Simulation summary

According to r²SCAN, monoclinic AlAu5In2 (Cm, no. 8) has a ρ of 13.1 g cm⁻³. According to r2SCAN+rVV10, orthorhombic AgLaSe3Sr (Cmcm, no. 63) (remark: elastically unstable) has a ρ of 5.81 g cm⁻³. According to r²SCAN, rhombohedral AlO6PtSr2 (R-3m, no. 166) has a ρ of 6.70 g cm⁻³. According to r²SCAN, Nd2Ru3Ge5 (Ibam) has a ρ of 8.73 g cm⁻³.